DFT (PBEsol) gives CaFeO3 in Pnma a plasma energy (carriers by spin, majority) of 3.1 eV, a states at Fermi level (carriers by spin, majority) of 0.12 per eV per atom, an electron phonon coupling lambda (carriers by spin, majority) of 0.70, a transport electron phonon coupling (carriers by spin, majority) of 1.01, a plasma energy (carriers by spin, minority) of 2.6 eV and a states at Fermi level (carriers by spin, minority) of 0.18 per eV per atom. PBEsol + spin-orbit coupling predicts that Mo2W3Nb2 in R-3m, No. 166 has a plasma energy of 6.6 eV, a root mean square Fermi speed of 0.77 ×10⁶ m/s, a states of both spins at Fermi level of 0.45 per eV per atom, an electron phonon coupling lambda of 0.23, a transport electron phonon coupling of 0.22 and a phonon energy below which half of the transport coupling lies of 23 meV. r2SCAN meta-GGA gives Y5Ge4 in Cmce a plasma energy (a) of 0.67 eV, a plasma energy (b) of 2.7 eV and a plasma energy (c) of 2.7 eV. r2SCAN meta-GGA predicts that Rh2DySi2 in I4/mmm, No. 139 has a plasma energy of 4.4 eV, a root mean square Fermi speed of 0.52 ×10⁶ m/s, a states of both spins at Fermi level of 0.44 per eV per atom, an electron phonon coupling lambda of 0.34, a transport electron phonon coupling of 0.34 and a phonon energy below which half of the transport coupling lies of 18 meV. r2SCAN meta-GGA gives ScRuRhIn in Pmmm a plasma energy of 4.7 eV, a root mean square Fermi speed of 0.55 ×10⁶ m/s, a states of both spins at Fermi level of 0.44 per eV per atom, an electron phonon coupling lambda of 0.16, a transport electron phonon coupling of 0.17 and a phonon energy below which half of the transport coupling lies of 16 meV. r2SCAN meta-GGA predicts that ZrHf2N in Cmmm, No. 65 has a plasma energy (a) of 3.0 eV, a plasma energy (b) of 3.8 eV and a plasma energy (c) of 4.3 eV. r2SCAN meta-GGA predicts that Al2Pt5Y in I4/mmm, No. 139 has a plasma energy of 4.1 eV, a root mean square Fermi speed of 0.72 ×10⁶ m/s, a states of both spins at Fermi level of 0.20 per eV per atom, an electron phonon coupling lambda of 0.16, a transport electron phonon coupling of 0.15 and a phonon energy below which half of the transport coupling lies of 12 meV. PBEsol + spin-orbit coupling predicts that Sc3Ir2PdSn3 in P-62m has a plasma energy of 2.1 eV, a root mean square Fermi speed of 0.41 ×10⁶ m/s, a coupling weighted logarithmic mean phonon energy of 13 meV, a coupling weighted root mean square phonon energy of 18 meV, a lambda times mean square phonon energy of 55 meV² and a phonon energy below which half of lambda lies of 14 meV.